Lu2MgTiO6 in C2/m by DFT (r2SCAN) => formation energy -3.47 eV/atom
CrAs2O7 in P-1 by r²SCAN+U => formation energy -1.50 eV/atom
NaCo2O4 in P21/m by DFT (PBEsol) => formation energy -1.32 eV/atom
Cs3GdI6 in R-3 by DFT (PBE) => formation energy -1.54 eV/atom
Rb3Mg2HgBi3 in Pmmn by r²SCAN+rVV10 => formation energy -0.51 eV/atom
BaTiFeAs2 in No. 131 by DFT (r2SCAN) => formation energy -0.95 eV/atom
KNiPS4 in No. 136 by r²SCAN+rVV10 => formation energy -0.71 eV/atom
YScO3 in No. 73 by DFT (r2SCAN) => formation energy -3.83 eV/atom
ThSn2Te4 in No. 122 by r²SCAN+rVV10 => formation energy -0.70 eV/atom
V4W3Os5 in No. 123 by DFT (r2SCAN) => formation energy -0.14 eV/atom
ZnCrS2 in Pm by DFT (r2SCAN) => formation energy -0.80 eV/atom
La2YPt2 in No. 127 by DFT (PBE) => formation energy -0.97 eV/atom
CaCr2O4 in No. 227 by r²SCAN+U => formation energy -2.64 eV/atom; vs measured: CaCr2O4 (phase not stated): formation enthalpy -2.709 eV/atom (298 K)
AgCuF8 in No. 12 by DFT (PBE) => formation energy -0.89 eV/atom
KSbS2 in No. 9 by HSE06+D3 => formation energy -0.82 eV/atom
NaCaBiF6 in P3 by DFT (r2SCAN) => formation energy -3.26 eV/atom
MnPt5P in No. 123 by DFT (r2SCAN) => formation energy -0.54 eV/atom
Cu2S3 in No. 2 by DFT (PBE) => formation energy -0.13 eV/atom
Cr2ThO6 in No. 12 by DFT (r2SCAN) => formation energy -2.78 eV/atom
Ba3MnSe5 in I4/mcm by r²SCAN+rVV10 => formation energy -1.76 eV/atom
Si2ON2 in Cmc21 by DFT (PBE) => formation energy -1.61 eV/atom; vs measured: formation enthalpy -925 kJ/mol (sinoite, 298.15 K)
VO(AsO4) in No. 85 by DFT (r2SCAN) => formation energy -1.85 eV/atom
Mn2SiP3 in No. 44 by DFT (r2SCAN) => formation energy -0.34 eV/atom
LuSF in No. 129 by r²SCAN+rVV10 => formation energy -3.28 eV/atom
EuIrAs in No. 109 by DFT (r2SCAN) => formation energy -0.93 eV/atom
CsLi2TaS4 in Ama2 by r²SCAN+rVV10 => formation energy -1.42 eV/atom
CaTa4O11 in P6322 by hybrid DFT (HSE06) => formation energy -3.06 eV/atom
TiNbMn2Ga in No. 107 by DFT (r2SCAN) => formation energy -0.16 eV/atom
CrVO4 in No. 113 by PBE+U => formation energy -2.30 eV/atom
Cs2Zn3Nb2S9 in No. 1 by DFT (r2SCAN) => formation energy -1.14 eV/atom
SrAl2C2 in No. 164 by hybrid DFT (HSE06) => formation energy -0.15 eV/atom
Na4SnSe4 in No. 111 by r²SCAN+rVV10 => formation energy -0.98 eV/atom